Calculated properties

Within r²SCAN+rVV10, HgZn4SeTe4 (space group Cm) is found to have a cell volume per atom of 28 Å³/atom. Within HSE, a substitutional mercury impurity at the copper site (Hg_Cu) in Cu2CdSnSeTe3 (space group Cm) (1/8 substitution) is found to have a computed width of the largest electronic gap close to EF of 0.367 eV and a computed energy separation between the highest filled and lowest empty states of 0.000 eV. Within r²SCAN, ordered MnP0.25Sb0.75 (space group Pm) (remark: doubtful: it relaxed to a cell whose proportions differ from the given one's by over 8%) is found to have a near-Fermi-level density of states (DOS, window half-width ≈ 0.4 eV) of 0.435 states/eV per atom, a DOS spin polarization near EF of 6.06 % and a largest local spin magnetic moment μ_spin of 3.938 Bohr magnetons. Within GGA-PBEsol, the PtNiAl3(11-20) surface (space group P3m1) (6.2 Å slab) is found to have a computed VBM–CBM gap of 0.0 eV. Within GGA-PBEsol, a substitutional germanium impurity at the aluminum site (Ge_Al) in ScPtGaAl (space group Cmc21) (1/8 substitution) is found to have a substitutional energy of 0.2 eV. A sheet of Hf3TiSe8 (space group R-3m) (1 layer) was studied in rev-vdW-DF2, where its ionization energy equals 5.5 eV. Zr4Pd3PtSnGeSi2 (space group Cm) was studied in PET-MAD-S 1.6 (machine-learned potential), where its highest zone-center phonon frequency of the computed cell equals 297.3 cm^-1 and its energy relative to the composition-weighted average of Zr4Pt4SnGeSi2 and Zr4Pd4SnGeSi2 in their Pm forms equals 5.164 meV atom⁻¹. Within LDA, a substitutional antimony impurity at the phosphorus site (Sb_P) (site 2 of 2) in CsSiP2O7F (space group P21) (1/8 substitution) is found to have a computed width of the largest electronic gap close to EF of 3.438 eV and a computed energy separation between the highest filled and lowest empty states of 3.438 eV. The neutral silicon vacancy (V_Si) (site 5 of 5) in Ge4Si7C (space group R3) (24 atoms/cell) was studied in LDA, where its computed energy separation between the highest filled and lowest empty states equals 0.000 eV. the Rh5Pt(110) surface (space group P4/mmm) (3.8 Å slab) was studied in GGA-PBEsol, where its work function φ equals 5.5 eV. Within LDA (VWN), a substitutional tantalum impurity at the niobium site (Ta_Nb) (site 1 of 2) in ordered Nb2W2.5Mo0.5 (space group P4/mmm) (25% Ta-doped) is found to have a near-Fermi-level density of states (DOS, window half-width ≈ 0.4 eV) of 0.580 states/eV per atom. The (0001) surface of V2WMo2 (space group R-3m) (17.7 Å film) was studied in GGA-PBEsol, where its near-Fermi-level density of states (DOS, window half-width ≈ 0.2 eV) equals 0.757 states/eV per atom.